thermal ALD of Ru on Ru(0001) from Ru(MeCp)2, then NH3, then H2, doses: 10 Pa for 2 s then 100 Pa for 10 s then 100 Pa for 10 s, with 5 s purges by a mean-field microkinetic model on rev-vdW-DF2 (worse than guessing on published processes) (remark: this model missed its lab check; the model has no sink for the precursor's carbon, so any that stays limits growth; self-limited growth, with solid C favoured) => net growth per cycle (GPC) of Ru at 400 °C 0.75 atoms/nm²
thermal ALD of RuSi on Ru/Si-terminated CsCl-type RuSi(110) from Ru(EtCp)2, then Si2H6, doses: 10 Pa for 2 s then 100 Pa for 10 s, with 5 s purges by a mean-field microkinetic model on optB88-vdW//rev-vdW-DF2 (worse than guessing on published processes) (remark: this model missed its lab check; growth from the precursor alone may be false; the model has no sink for the precursor's carbon, so any that stays limits growth; no growth of RuSi, with solid SiC favoured; that may be false, as this functional puts deposition too far uphill; not yet steady) => net growth per cycle (GPC) of Ru at 300 °C 0.0086 atoms/nm², net growth per cycle (GPC) of Si at 300 °C 0.013 atoms/nm², net growth per cycle (GPC) of Ru at 400 °C 0.00 atoms/nm², net growth per cycle (GPC) of Si at 400 °C 0.0074 atoms/nm²